Simulation summary

Calculations on Br trapped at a vacancy of Si in VSi2 (P6222) with r2SCAN (remark: not checked against measurements; the lowest interstitial has a host atom off its site, which may take a high barrier to reach; in the undisturbed crystal it would dissolve less, bind to vacancies much more strongly and perhaps move faster) yield a log10 of the vacancies per host atom needed to trap half of the Br (100 °C) of -90.5, a log10 of the vacancies per host atom needed to trap half of the Br (400 °C) of -50.1 and a log10 of the vacancies per host atom needed to trap half of the Br (800 °C) of -31.3.

Calculations on Br bound to the Al vacancy in Pt-Al compound PtAl2 (Fm-3m, No. 225) with r2SCAN (remark: not checked against measurements; the lowest interstitial has a host atom off its site, which may take a high barrier to reach; in the undisturbed crystal it would dissolve less, bind to vacancies much more strongly and perhaps move faster) yield a log10 of the vacancies per host atom needed to trap half of the Br (100 °C) of -12.4, a log10 of the vacancies per host atom needed to trap half of the Br (400 °C) of -6.6 and a log10 of the vacancies per host atom needed to trap half of the Br (800 °C) of -4.0.

Calculations on Br bound to the Ir vacancy in Ir-Al compound IrAl (Pm-3m, No. 221) with RPBE on rescaled r²SCAN geometries (remark: not checked against measurements; the real crystal is probably full of vacancies, unlike this ideal one; the small cell strains the interstitial, raising its energy) yield a log10 of the vacancies per host atom needed to trap half of the Br (100 °C) of -67.4, a log10 of the vacancies per host atom needed to trap half of the Br (400 °C) of -37.7 and a log10 of the vacancies per host atom needed to trap half of the Br (800 °C) of -23.9.

Calculations on Br bound to the Ta vacancy in TaN (tantalum nitride) (P-62m, No. 189) (lowest in energy of the symmetry-distinct Ta sites) with RPBE on rescaled r²SCAN geometries (remark: not checked against measurements; the small cell strains the interstitial, raising its energy; includes the vacancy's move to another kind of site) yield a log10 of the vacancies per host atom needed to trap half of the Br (100 °C) of -61.6, a log10 of the vacancies per host atom needed to trap half of the Br (400 °C) of -34.4 and a log10 of the vacancies per host atom needed to trap half of the Br (800 °C) of -21.8.